Simulation summary

| crystal | case | method | remark | core-level C 1s binding energy (from the vacuum level of the adsorbate-free surface, calibrated to one measured line) [eV] |
|---|---|---|---|---|
| OH-terminated amorphous SiO2 (4.1 OH nm⁻²) | C atom (bonded to 2 H, N and C; C-N 1.50 Å, C-C 1.52 Å) of intact adsorbed Hf(NEtMe)4, adsorption density 0.69 nm⁻² | PBEsol ΔSCF on r2SCAN+rVV10 geometries | its lab check passed, but had no case like this; one small patch, and a learned potential made the glass; the surface is metastable, as it has a lower form; at best metastable, as a reacted form is lower | 291.42 |